| Crystal | Space group | Functional | Remark | Highest Γ-point phonon frequency [cm^-1] |
|---|---|---|---|---|
| Ba3ZrPb2O9 | P4/mmm | MACE-MPA-0 (machine-learned potential) | without LO-TO splitting | 638 |